First-principles data

Ba₂SrPbS₄ in Imma / r2SCAN+rVV10 shifted to the HSE06 gap / refractive index along the a axis at 589 nm 2.49 / refractive index along the b axis at 589 nm 2.53 / n_c(589 nm) 2.50